Computed values

ilmenite-type ZnTiO3 (space group R-3), magnesium interstitial defect; the study of a defect (r²SCAN, against HSE06's band edges); defect formation enthalpy at mid-gap E_F under the growth conditions most favourable to the defect 0.12 eV; interstitial formation energy at mid-gap (elemental reference) -2.82 eV
β-AgVO3 (space group Cm), iridium-for-vanadium substitution; the study of a defect (r²SCAN, against HSE06's band edges); defect formation enthalpy at mid-gap E_F under the growth conditions most favourable to the defect 1.86 eV